Calculated properties

Within r²SCAN, Ca4Pd2Zn3 in C2/m is found to have an interband part of Im ε(ω) at a photon energy of 0.5 eV of 69, an interband part of Im ε(ω) at a photon energy of 0.75 eV of 54, an interband part of Im ε(ω) at a photon energy of 1 eV of 36, an interband part of Im ε(ω) at a photon energy of 1.25 eV of 25, an interband part of Im ε(ω) at a photon energy of 1.5 eV of 18 and an interband part of Im ε(ω) at a photon energy of 2 eV of 8.4.
Within r²SCAN, HfPt3Al intermetallic in C2/m, No. 12 is found to have an interband part of Im ε(ω) at a photon energy of 0.5 eV of 44, an interband part of Im ε(ω) at a photon energy of 0.75 eV of 36, an interband part of Im ε(ω) at a photon energy of 1 eV of 33, an interband part of Im ε(ω) at a photon energy of 1.25 eV of 27, an interband part of Im ε(ω) at a photon energy of 1.5 eV of 24 and an interband part of Im ε(ω) at a photon energy of 2 eV of 19.
Within r²SCAN, MgAgGa intermetallic in P-62m, No. 189 is found to have an interband part of Im ε(ω) at a photon energy of 0.5 eV of 104, an interband part of Im ε(ω) at a photon energy of 0.75 eV of 98, an interband part of Im ε(ω) at a photon energy of 1 eV of 48, an interband part of Im ε(ω) at a photon energy of 1.25 eV of 26, an interband part of Im ε(ω) at a photon energy of 1.5 eV of 26 and an interband part of Im ε(ω) at a photon energy of 2 eV of 27.
Within r²SCAN, Mg2AgAu2 in P4/mbm is found to have an interband part of Im ε(ω) at a photon energy of 3 eV of 3.1 and an interband part of Im ε(ω) at a photon energy of 5 eV of 3.1.
MgRhCuAu intermetallic in Pmmm, No. 47 was studied in r²SCAN, where its interband part of Im ε(ω) at a photon energy of 0.5 eV equals 40, its interband part of Im ε(ω) at a photon energy of 0.75 eV equals 35, its interband part of Im ε(ω) at a photon energy of 1 eV equals 26, its interband part of Im ε(ω) at a photon energy of 1.25 eV equals 21, its interband part of Im ε(ω) at a photon energy of 1.5 eV equals 21 and its interband part of Im ε(ω) at a photon energy of 2 eV equals 17.
Within r²SCAN, YCuGa2 in R-3m is found to have an interband part of Im ε(ω) at a photon energy of 0.5 eV of 21, an interband part of Im ε(ω) at a photon energy of 0.75 eV of 25, an interband part of Im ε(ω) at a photon energy of 1 eV of 22, an interband part of Im ε(ω) at a photon energy of 1.25 eV of 17, an interband part of Im ε(ω) at a photon energy of 1.5 eV of 14 and an interband part of Im ε(ω) at a photon energy of 2 eV of 10.
Ca3AuIn3Si2 in P-62m was studied in r²SCAN, where its interband part of Im ε(ω) at a photon energy of 3 eV equals 15 and its interband part of Im ε(ω) at a photon energy of 5 eV equals 4.9.
BiGeTe3 in C2/m, No. 12 was studied in r2SCAN+rVV10, where its interband part of Im ε(ω) at a photon energy of 0.5 eV equals 11, its interband part of Im ε(ω) at a photon energy of 0.75 eV equals 16, its interband part of Im ε(ω) at a photon energy of 1 eV equals 19, its interband part of Im ε(ω) at a photon energy of 1.25 eV equals 30, its interband part of Im ε(ω) at a photon energy of 1.5 eV equals 36 and its interband part of Im ε(ω) at a photon energy of 2 eV equals 49.
La4Bi2PN2 in C2/m was studied in r2SCAN+rVV10, where its interband part of Im ε(ω) at a photon energy of 3 eV equals 9.9 and its interband part of Im ε(ω) at a photon energy of 5 eV equals 7.7.
Y6Bi2TeSe3 in C2/m, No. 12 was studied in r2SCAN+rVV10, where its interband part of Im ε(ω) at a photon energy of 3 eV equals 8.7 and its interband part of Im ε(ω) at a photon energy of 5 eV equals 8.3.
LaMg2Cu2Sn2 intermetallic in R-3m, No. 166 was studied in r²SCAN, where its interband part of Im ε(ω) at a photon energy of 0.5 eV equals 3.6, its interband part of Im ε(ω) at a photon energy of 0.75 eV equals 9.4, its interband part of Im ε(ω) at a photon energy of 1 eV equals 18, its interband part of Im ε(ω) at a photon energy of 1.25 eV equals 26, its interband part of Im ε(ω) at a photon energy of 1.5 eV equals 25 and its interband part of Im ε(ω) at a photon energy of 2 eV equals 12.
CaPd2Si2 (calcium palladium silicide) in I4/mmm, No. 139 was studied in r²SCAN, where its interband part of Im ε(ω) at a photon energy of 3 eV equals 6.4 and its interband part of Im ε(ω) at a photon energy of 5 eV equals 6.4.
Within r²SCAN, TaMnFeAl intermetallic in F-43m, No. 216 is found to have an interband part of Im ε(ω) at a photon energy of 0.5 eV of 52, an interband part of Im ε(ω) at a photon energy of 0.75 eV of 43, an interband part of Im ε(ω) at a photon energy of 1 eV of 35, an interband part of Im ε(ω) at a photon energy of 1.25 eV of 25, an interband part of Im ε(ω) at a photon energy of 1.5 eV of 23 and an interband part of Im ε(ω) at a photon energy of 2 eV of 21.
Within r²SCAN, MgZnAl14 intermetallic in Amm2, No. 38 is found to have an interband part of Im ε(ω) at a photon energy of 0.5 eV of 212, an interband part of Im ε(ω) at a photon energy of 0.75 eV of 111, an interband part of Im ε(ω) at a photon energy of 1 eV of 116, an interband part of Im ε(ω) at a photon energy of 1.25 eV of 65, an interband part of Im ε(ω) at a photon energy of 1.5 eV of 39 and an interband part of Im ε(ω) at a photon energy of 2 eV of 16.
La4C5 (lanthanum carbide) in Pbam, No. 55 was studied in r²SCAN, where its interband part of Im ε(ω) at a photon energy of 3 eV equals 5.5 and its interband part of Im ε(ω) at a photon energy of 5 eV equals 5.6.
Within r²SCAN, TiNbB4 in Immm is found to have an interband part of Im ε(ω) at a photon energy of 3 eV of 13 and an interband part of Im ε(ω) at a photon energy of 5 eV of 9.9.
Within r2SCAN+rVV10, NiBi3 intermetallic in Im-3, No. 204 is found to have an interband part of Im ε(ω) at a photon energy of 0.5 eV of 76, an interband part of Im ε(ω) at a photon energy of 0.75 eV of 67, an interband part of Im ε(ω) at a photon energy of 1 eV of 52, an interband part of Im ε(ω) at a photon energy of 1.25 eV of 45, an interband part of Im ε(ω) at a photon energy of 1.5 eV of 33 and an interband part of Im ε(ω) at a photon energy of 2 eV of 23.
Within r²SCAN, ZrV2P in Cmcm is found to have an interband part of Im ε(ω) at a photon energy of 0.5 eV of 40, an interband part of Im ε(ω) at a photon energy of 0.75 eV of 38, an interband part of Im ε(ω) at a photon energy of 1 eV of 34, an interband part of Im ε(ω) at a photon energy of 1.25 eV of 32, an interband part of Im ε(ω) at a photon energy of 1.5 eV of 29 and an interband part of Im ε(ω) at a photon energy of 2 eV of 22.
Within r²SCAN, La2PdAu3Ga4 intermetallic in P-4m2, No. 115 is found to have an interband part of Im ε(ω) at a photon energy of 3 eV of 7.5 and an interband part of Im ε(ω) at a photon energy of 5 eV of 7.5.
Within r²SCAN, Ti2Rh3Zn intermetallic in P4/mmm, No. 123 is found to have an interband part of Im ε(ω) at a photon energy of 3 eV of 25 and an interband part of Im ε(ω) at a photon energy of 5 eV of 12.
Within r²SCAN, MgTa4Rh5 intermetallic in P4/mmm, No. 123 is found to have an interband part of Im ε(ω) at a photon energy of 3 eV of 16 and an interband part of Im ε(ω) at a photon energy of 5 eV of 11.
Sc4MgHf intermetallic in P4/mmm, No. 123 was studied in r²SCAN, where its interband part of Im ε(ω) at a photon energy of 0.5 eV equals 80, its interband part of Im ε(ω) at a photon energy of 0.75 eV equals 70, its interband part of Im ε(ω) at a photon energy of 1 eV equals 30, its interband part of Im ε(ω) at a photon energy of 1.25 eV equals 22, its interband part of Im ε(ω) at a photon energy of 1.5 eV equals 21 and its interband part of Im ε(ω) at a photon energy of 2 eV equals 14.
WPdPt2 intermetallic in P4/mmm, No. 123 was studied in r²SCAN, where its interband part of Im ε(ω) at a photon energy of 0.5 eV equals 87, its interband part of Im ε(ω) at a photon energy of 0.75 eV equals 46, its interband part of Im ε(ω) at a photon energy of 1 eV equals 38, its interband part of Im ε(ω) at a photon energy of 1.25 eV equals 37, its interband part of Im ε(ω) at a photon energy of 1.5 eV equals 31 and its interband part of Im ε(ω) at a photon energy of 2 eV equals 28.
Within r²SCAN, Rh2PdAl8 intermetallic in P-1, No. 2 is found to have an interband part of Im ε(ω) at a photon energy of 0.5 eV of 71, an interband part of Im ε(ω) at a photon energy of 0.75 eV of 42, an interband part of Im ε(ω) at a photon energy of 1 eV of 28, an interband part of Im ε(ω) at a photon energy of 1.25 eV of 25, an interband part of Im ε(ω) at a photon energy of 1.5 eV of 21 and an interband part of Im ε(ω) at a photon energy of 2 eV of 15.